According to r2SCAN+rVV10, an F atom (in C2F3O2; bonded to C; one of 2 alike) of reacted CF3COOH (split into C2F3O2 (on Zr) and H (on O)) on hydroxyl-covered monoclinic ZrO2(-111) with a bridging OH density of 4.5 × 10¹⁴ cm⁻² (areal coverage of 0.75 per square nanometer) (remark: other products may be lower) has a F–C bond length of 1.32 angstrom and a vertical distance above the highest heavy atom of the adsorbate-free surface of 3.0 angstrom.
At the DFT-r2SCAN level, an O atom (bonded to 2 In, 1 Ga and 1 Zn; 3.30 Å from the defect) at an O vacancy holding one H (charge -1; as H on metal; the missing O was bonded to 3 In and 1 Zn; nearest metals In at 1.7 Å, In at 2.1 Å, In at 2.5 Å, In at 2.7 Å and Zn at 3.7 Å) in amorphous InGaZnO_x (In/Ga/Zn molar ratio 3/1/2) (remark: not checked against measurements; a learned potential made the glass; it may ionize in a larger cell; metals trap two of the electrons, and in HSE06 such forms are almost never as stable as charge +1; without the cell's charged background, about 0.2 eV higher per unit of positive charge; with the core hole its sign may differ) shows an O 1s binding energy shift without final-state effects, relative to the O average in the defect-free film of -0.22 eV and a change in the atom's initial-state O 1s binding energy on introducing the defect of 0.01 eV.
At the r2SCAN+rVV10//rev-vdW-DF2 level, the elementary step CCHNC* + * → CHC* + CN* on Ni(111) (remark: not checked against measurements) shows a Δ_rE for separately adsorbed species of -0.44 eV.
According to transition-state theory on rev-vdW-DF2//r2SCAN+rVV10, the reaction NH3(g) → NH2* + H* (dissociative adsorption; NH2 goes to the Si atom and H to the C atom) at two bonded surface atoms (bare Si and bare C) on otherwise H-covered 4H-SiC(11-20) (1.07 nm² cell) (remark: r2SCAN+rVV10 missed its lab check on barriers) has a log10 of the reaction rate per free site in s⁻¹ from the gas at 1 Torr and 1600 °C of 4.6, a lg(k/s⁻¹), adsorbed state → TS, at 1100 °C of 11.4, a lg(k/s⁻¹), adsorbed state → TS, at 1350 °C of 11.7 and a lg(k/s⁻¹), adsorbed state → TS, at 1600 °C of 11.8.
According to transition-state theory with Eckart tunneling on ωB97M-V//ωB97X-D3(BJ), the oxidative addition Ru(CO)4(g) + H2O(g) → RuH(OH)(CO)4(g) (remark: this method missed its lab check on rates; may be far slower at low pressure) has a log10(k_∞/cm³ molecule⁻¹ s⁻¹) at 100 °C of -23.4, a log10(k_∞/cm³ molecule⁻¹ s⁻¹) at 200 °C of -21.4, a log10(k_∞/cm³ molecule⁻¹ s⁻¹) at 300 °C of -20.0 and a log10(k_∞/cm³ molecule⁻¹ s⁻¹) at 400 °C of -18.9.
According to LAK, LaPdAs [P6_3/mmc, #194] (structure optimized with r2SCAN) (remark: its Fermi surface is small, so slight doping could change this greatly) has a ρλ along the a axis at constant λ of 135 ×10⁻¹⁶ Ω m², a product of bulk resistivity and electron mean free path for current along c, with constant mean free path of 499 ×10⁻¹⁶ Ω m² and a ρ×λ figure of merit (constant mean free path, from the isotropic average of the conductivity tensor) of 178 ×10⁻¹⁶ Ω m².
According to ωB97M-V//ωB97X-D3(BJ), the gas-phase dissociative ionization e⁻ + Ti(NH2)3(NMe2) → Ti(NH2)3⁺ + NMe2 + 2 e⁻ (remark: not checked against measurements) has a thermochemical threshold at 0 K of 9.53 eV.
According to harmonic transition-state theory on RPBE//rev-vdW-DF2, the reaction CHCCCHCHC* → CCHCHC* + CHC* on Ir(211) has a 200 °C forward rate constant, log10(k/s⁻¹) of 0.4, a 300 °C forward rate constant, log10(k/s⁻¹) of 2.6, a 400 °C forward rate constant, log10(k/s⁻¹) of 4.2 and a log₁₀(k_−1/s⁻¹), reverse step, per site with θ = 1 for each reacting adsorbate, T = 300 °C of -0.8.
According to DFT-r2SCAN, a Zn atom (bonded to 4 O at 1.91 to 2.05 Å) in amorphous Ga-Zn-O with Ga:Zn = 1:5 (quenched structure 1, no defects) (remark: such values missed their lab check; a learned potential made the glass; the sign means little, as η is near 1) has a C_Q (e²qQ/h) of ⁶⁷Zn of 22.9 MHz and an EFG asymmetry parameter η of 0.93.
According to DFT-r2SCAN, an O atom (bonded to 2 In, 1 Ga and 1 Zn; 3.57 Å from the defect) at an O vacancy (charge +2; the missing O was bonded to 2 In and 2 Zn; nearest metals Zn at 1.8 Å, In at 2.3 Å, Zn at 2.9 Å, In at 2.9 Å and Zn at 3.2 Å) in amorphous In-Ga-Zn oxide (In:Ga:Zn = 2:1:2) (remark: not checked against measurements; a learned potential made the glass; without the cell's charged background, about 0.2 eV higher per unit of positive charge; with the core hole its sign may differ) has an O 1s binding energy shift without final-state effects, relative to the O average in the defect-free film of 0.30 eV and a change in the atom's initial-state O 1s binding energy on introducing the defect of -0.11 eV.
According to transition-state theory on rev-vdW-DF2//r2SCAN+rVV10 (no better than guessing on published processes), the initial uptake of MoO2Cl2 with no inhibitor on bare tetragonal W2N(001), of the β-Mo2N type versus amorphous HfO2 with 6.7 OH per nm² (precursor at 10 Pa) (remark: this method missed its lab check on sticking probabilities; first steps on ideal surfaces, not a film's selectivity; one patch of a glass that a learned potential made; the slab has a lower form; this approach missed its lab check on selectivity; uptake on W2N(001) may be too high) has a log10 of the uptake rate ratio, W2N(001) versus HfO2, 250 °C of 0.0, a log10 of the uptake rate ratio, W2N(001) versus HfO2, 400 °C of 0.1 and a log10 of the uptake rate ratio, W2N(001) versus HfO2, 550 °C of 0.4.
According to HSE06 on r2SCAN geometries, an O atom (bonded to 3 In; 3.44 Å from the defect) at an O vacancy (charge +2; the missing O was bonded to 3 In and 1 Zn; nearest metals Zn at 2.1 Å, In at 2.2 Å, In at 2.5 Å, In at 2.7 Å and Zn at 3.4 Å) in amorphous In-Zn oxide (In:Zn = 1:1) (remark: such values missed their lab check; a learned potential made the glass) has a NQCC C_Q for ¹⁷O of -2.86 MHz.
At the DD-PBE0 on HSE06 geometries level, a defect pair of a zirconium-site vacancy and an oxygen-site vacancy in ordered Hf0.5Zr0.5O2 [Pc, #7] (polar orthorhombic phase, Hf and Zr in alternate (001) planes, charge -1, spin 1/2, on the O site with 1 Hf and 2 Zr at a mean 2.11 Å, about C1 symmetry, nucleus: Hf with 7 O at 2.09 to 2.23 Å, 2.09 Å from the atom with the most spin) (remark: this charge is never the stable one) shows a ∫(ρ↑ − ρ↓) dV over the atom's Voronoi cell of -0.006 electrons.
According to HSE06 + Boltzmann transport with a constant mean free path, L21 Pd2ZrAl (structure optimized with r2SCAN) (remark: not checked against measurements; the lattice has imaginary phonons at 295 K in one or more functionals) has an orbital MR (B ⊥ I, Bλ = 100 T nm, three-axis average) of 1.5 %, an orbital MR (B ⊥ I, Bλ = 1000 T nm, three-axis average) of 43 %, an ordinary (orbital) longitudinal magnetoresistance averaged over three axes at a field–mean-free-path product of 100 T nm of 1.0 % and an ordinary (orbital) longitudinal magnetoresistance averaged over three axes at a field–mean-free-path product of 1000 T nm of 15 %.
At the r2SCAN+rVV10 level, the etch step (*Ge)GeF3 + HF(g) → *GeH + GeF4(g) (HF breaking the last Ge-Ge back bond; once the site has reacted with 2 HF) on Si0.5Ge0.5(100) 2×1 with a single H bonded to each dimer atom (1.22 nm² supercell) (remark: one random arrangement of the alloy) shows a ΔZPE of activation from the adsorbed state of -0.15 eV, a zero-point energy correction to the transition-state energy, relative to the separated reactants of -0.08 eV, a zero-point energy change upon adsorption prior to reaction of 0.08 eV and a ZPE(separated products) − ZPE(separated reactants) of 0.00 eV.
According to ωB97X-D3(BJ), gaseous Ga(MeCp)Me2 (name: dimethyl(methylcyclopentadienyl)gallium) has a center-to-ligand d_min(Ga–C) of 1.956 angstrom, a longest center-to-ligand Ga–C distance of 3.140 angstrom, a carbon–gallium–carbon angle of 125 °, a smallest C-Ga-MeCp angle of 97 degrees and a largest C-Ga-MeCp angle of 138 degrees.
At the PBE0-D3(BJ)//ωB97X-D3(BJ) level, the gas-phase dissociation PH(iPr) → P(iPr) + H (remark: not checked against measurements) shows a 0 K bond dissociation energy of 3.14 eV.
At the r2SCAN+rVV10 level, a 180° wall with an (010) wall plane in the polar o-phase (Pca2_1) of HfO2 (Pbca-like wall (tetragonal pattern reversed, polar layers in register), -1% biaxial strain across the polar axis) (remark: not checked against measurements) shows a calculated energy gap (of a single domain, on the supercell's k-mesh) of 5.0 eV, a calculated energy gap (with the walls, on the supercell's k-mesh) of 4.9 eV, a ΔE_VBM relative to a single domain of -0.01 eV and a CBM shift with respect to the single domain of -0.09 eV.
At the RPBE//r2SCAN+rVV10 level, the reaction Si-H* + ZrCl4 → Si-ZrCl3* + HCl (ligand exchange on a hydrogen-ended surface) on Si(100)-(2×1):H, one H per surface dimer atom (1.18 nm² supercell) (remark: not checked against measurements) shows an E_a (relative to the adsorbed state) of 1.66 eV, a transition-state energy relative to the separated reactants of 2.16 eV, a reverse barrier from the adsorbed products of 0.17 eV and an overall reaction barrier, maximum energy rise from any state to a subsequent state, including product desorption of 2.16 eV.
According to LAK + Boltzmann transport with a constant relaxation time, hexagonal Mg2Ni (structure optimized with r2SCAN) (remark: the same calculation in r2SCAN missed its lab check on Hall coefficients for a constant mean free path; the mean Hall coefficient's sign depends on the scattering that is assumed) has a weak-field ordinary Hall coefficient at 295 K with the magnetic field along the a axis of 1.98 ×10⁻¹⁰ m³/C, an initial slope dρ_H/dB of the ordinary Hall resistivity at 295 K for B ∥ c (negative if electron-like) of 0.480 ×10⁻¹⁰ m³/C and an ordinary Hall effect (OHE) coefficient averaged over orientations at 295 K (weak field, negative for electrons) of 1.48 ×10⁻¹⁰ m³/C.
According to a collision-limit estimate on PBE0-D3(BJ), the gas-phase reaction MoF → Mo + F (remark: not checked against measurements) has a log10 of an upper bound on the high-pressure rate constant in s⁻¹ at 200 °C of -35.2, a log10 of an upper bound on the high-pressure rate constant in s⁻¹ at 300 °C of -26.5 and a log10 of an upper bound on the high-pressure rate constant in s⁻¹ at 400 °C of -20.3.
According to r2SCAN+rVV10, the etch step (*O)SiF3 + H2O(g) → *OH + SiF3(OH)(g) (H2O breaking the last Si-O back bond; once the site has reacted with 1 HF) on hydroxylated low-quartz SiO2(0001) with 9.7 geminal Si-OH per nm² (1.44 nm² supercell) has a d_O-H (new bond, product) of 0.98 angstrom.
According to r2SCAN-D4//ωB97X-D3(BJ), gaseous RhCl2Br⁻ (quartet, anion of: bromodichlororhodium) (remark: a ground state's spin is unsure) has a change in electronic energy from quartet to doublet of 0.06 eV.
At the rev-vdW-DF2//r2SCAN+rVV10 level, O3 on the 2×1 Ge(100) surface, each dimer half OH- and half H-terminated, with the OH ends all on one side of the row (coverage 0.78 per nm², reacted: split into O (on Ge) and O2 (on Ge), 1 O-O bond opened) (remark: not checked against measurements; other products may be lower) shows a reactive adsorption energy from the gas (negative if exothermic) of -5.23 eV.
According to r2SCAN+rVV10, a Zr atom (bonded to 4 Cl, and to O of the surface) of intact adsorbed ZrCl4 on O/TiN(111) (1 ML in bulk-continuation N sites, 1/3 of the O present as OH) (areal coverage of 1.08 per square nanometer) (remark: an idealized termination) has a minimum bond distance r_min(Zr–Cl) of 2.38 angstrom, a distance from Zr to its farthest bonded Cl neighbor of 2.45 angstrom, a bond length between adsorbate Zr and surface O of 2.04 angstrom and a vertical distance above the highest heavy atom of the adsorbate-free surface of 2.2 angstrom.
At the harmonic transition-state theory on r2SCAN+rVV10//rev-vdW-DF2 level, the reaction SiI* → I* + Si* on Si-terminated MnP-type RhSi(011) (axes b < a < c) (remark: the same calculation in rev-vdW-DF2 missed its lab check on barriers) shows a 200 °C forward rate constant, log10(k/s⁻¹) of 10.4, a 300 °C forward rate constant, log10(k/s⁻¹) of 10.7, a 400 °C forward rate constant, log10(k/s⁻¹) of 11.0 and a log₁₀(k_−1/s⁻¹), reverse step, per site with θ = 1 for each reacting adsorbate, T = 300 °C of 8.0.
According to HSE06 on r2SCAN geometries, an O atom (bonded to 3 In and 1 Zn; to 3 In without the defect; 3.69 Å from the defect) at an O vacancy holding one H (charge -1; as H on metal; the missing O was bonded to 1 In, 1 Ga and 2 Zn; nearest metals Zn at 1.6 Å, Zn at 1.9 Å, Ga at 2.2 Å, In at 2.6 Å and Ga at 3.0 Å) in a-InGaZnO4 obtained at a quenching rate of 3 K ps⁻¹ (remark: such values missed their lab check; a learned potential made the glass; metals trap two of the electrons, and in HSE06 such forms are almost never as stable as charge +1) has a NQCC C_Q for ¹⁷O of 2.22 MHz.
At the binary-encounter-Bethe (BEB) theory on Hartree-Fock orbitals with an ωB97M-V threshold level, gaseous MoMe3 (name: trimethylmolybdenum) (remark: not checked against measurements; Hartree-Fock's electronic state may differ from DFT's) shows an electron-impact total ionization cross section (TICS) at 8 eV of 0.0429 Å², an electron-impact total ionization cross section (TICS) at 10 eV of 0.292 Å², an electron-impact total ionization cross section (TICS) at 12 eV of 0.975 Å², an electron-impact total ionization cross section (TICS) at 15 eV of 2.55 Å², an electron-impact total ionization cross section (TICS) at 20 eV of 6.13 Å² and an electron-impact total ionization cross section (TICS) at 30 eV of 10.7 Å².
According to ωB97M-V//r2SCAN+rVV10, the reaction Hf(hfac)3* + F* + Hhfac(g) → Hf(hfac)4* + HF(g) at a top Hf atom (originally bonded to 6 F) on amorphous HfF4 (1.39 nm² cell) (remark: not checked against measurements; a state may be metastable; crowded by its periodic images; includes a rearrangement of the surface; one site of one small amorphous model) has a reaction energy for uptake of the ligand of 0.35 eV.
According to DFT-PBEsol, diffusion of Te along the Σ9 (221)[1-10] symmetric tilt grain boundary of fcc Ag (remark: the same calculation in r2SCAN missed its lab check) has an activation energy Q for diffusion parallel to [1-10], incl. any defect formation of 0.67 eV and an activation energy Q for diffusion parallel to [11-4], incl. any defect formation of 0.73 eV.
At the DFT-r2SCAN level, interstitial hydrogen in amorphous indium gallium zinc oxide (In:Ga:Zn = 4:1:1) (174-atom model no. 5, E_F = E_CBM, chemical potential from ½H2) (remark: a learned potential made the glass; not checked against measurements) shows a formation energy E_f at the most favorable site for charge -1, with the -1 state restricted to the hydride of 0.63 eV.
At the optB86b-vdW level, a bilayer of α-In2Se3 (fourfold side down) on α-In2Se3 (fourfold side up) in AcBbA BaAcB stacking (sites lettered from the bottom, anions in capitals) (remark: not checked against measurements) shows a VBM relative to the vacuum level above of -6.436 eV and a conduction band minimum relative to the top vacuum level of -5.937 eV.